Calculated properties

formula & symmetry & case & method & remark & result \\
\hline
amorphous WO3 with one added Ir atom & - & net charge +2, Fermi energy at midgap, cell average over ground-state sites & r2SCAN+rVV10 on r2SCAN geometries & not checked against measurements; a learned potential made the glass; the glass settled further in some cells; charge or spin leaves the guest in some cells & solution energy with respect to elemental bulk Ir -0.02 eV; formation energy with μ_Ir set to the energy of an isolated Ir atom -7.60 eV \\
interstitial Mg in amorphous SiOCN containing 11% H & - & q = 0, average of the lowest-energy sites of the cells & DD-PBE0 on r2SCAN geometries & not checked against measurements; the glass is a bond-switching model; the glass settled further in some cells & formation energy with μ_Mg set to the energy of an isolated Mg atom -1.58 eV \\
TiSi2 (titanium silicide) & Cmcm & germanium substitutional on titanium & PBEsol on r2SCAN geometries & not checked against measurements & solution energy of Ge relative to bulk Ge and bulk Ti 4.85 eV \\
Rh & Fm-3m & cadmium substitutional & DFT (r2SCAN) & not checked against measurements & Cd defect formation energy (reference: elemental bulk Cd) 0.36 eV \\
TiSi & Pnma & Cr on Si's site, rich limits set by the pure elements or spontaneous vacancies, ignoring other compounds & PBEsol on r2SCAN geometries & not checked against measurements & heat of solution of bulk chromium at the Ti-rich limit 0.89 eV; heat of solution of bulk chromium at the Si-rich limit 2.60 eV \\
Os & P63/mmc & V on Os's site & RPBE on r2SCAN geometries & not checked against measurements & V defect formation energy (reference: elemental bulk V) -0.83 eV \\
amorphous W4N with one added K atom & - & geometry-optimized from the largest cavities, site average & PBEsol on r2SCAN geometries & not checked against measurements; a learned potential made the glass & solution energy with respect to elemental bulk K 4.29 eV \\
Pd2Si (palladium silicide) & P-62m & silver substitutional on palladium, most favorable crystallographically distinct site, rich conditions limited only by the pure elements or spontaneous vacancies, no other intermetallics or compounds included & PBEsol on r2SCAN geometries & not checked against measurements & heat of solution of bulk silver at the Pd-rich limit 0.96 eV; heat of solution of bulk silver at the Si-rich limit -0.19 eV \\
Ni2Al3 intermetallic & P-3m1 & phosphorus interstitial defect, most stable configuration, P on the site of a displaced Al atom, 6 Ni and 4 Al neighboring P, host Al left off lattice positions, P from PH3 with H2 evolution & DFT (r2SCAN) & not checked against measurements & energy of solution ΔE_sol (ZPE not included) 0.90 eV; ZPE-corrected solution energy 0.71 eV \\
MoC (molybdenum carbide) & P-6m2 & beryllium substitutional on carbon & PBEsol on r2SCAN geometries & not checked against measurements & heat of solution of beryllium (references: bulk Be, diamond-phase carbon) 3.13 eV \\
MoP (molybdenum phosphide) & P-6m2 & manganese substitutional on phosphorus & PBEsol on r2SCAN geometries & not checked against measurements & solution energy of Mn relative to bulk Mn and bulk P 3.50 eV \\
ZrSi2 (zirconium silicide) & Cmcm & ruthenium interstitial defect & DFT (r2SCAN) & not checked against measurements & Ru defect formation energy (reference: elemental bulk Ru) -1.02 eV \\
Ru2Al3 intermetallic & I4/mmm & Ar bound to the Al vacancy, lowest of the inequivalent Al sites, Ar coordinated by 5 Ru and 9 Al, vacancy formation included, Ar from Ar gas, removed Al referenced to the pure element & DFT (r2SCAN) & not checked against measurements & energy of solution ΔE_sol (ZPE not included) 8.99 eV; ZPE-corrected solution energy 9.02 eV \\
RuSi (ruthenium silicide) & Pm-3m & iron substitutional on ruthenium & optB86b-vdW on r2SCAN geometries & not checked against measurements & solution energy of Fe relative to bulk Fe and bulk Ru 0.57 eV \\
Ni2Si (nickel silicide) & Pnma & phosphorus interstitial defect, most stable site, P takes a site of Si and pushes that atom out, P next to 9 Ni, host Ni/Si displaced off the lattice sites, P taken from PH3 with release of H2 & DFT (r2SCAN) & not checked against measurements; the lowest interstitial has a host atom off its site, which may take a high barrier to reach; in the undisturbed crystal it would dissolve less, bind to vacancies more strongly and perhaps move faster & energy of solution ΔE_sol (ZPE not included) 3.31 eV; ZPE-corrected solution energy 3.14 eV \\
an extra Rh atom in amorphous SrTiO3 & - & charge 0, mean over cells' lowest sites & HSE06 on r2SCAN geometries & not checked against measurements; a learned potential made the glass & formation energy with μ_Rh set to the energy of an isolated Rh atom -2.11 eV \\